First-principles data

[optB86b-vdW] SrLaCo (No. 63): theoretical bandgap energy = 0.00 eV
[r2SCAN] CaCu2Sn2 (C2/m): mean nearest-neighbour (NN) distance of copper for a coordination number of 6 = 2.591 angstrom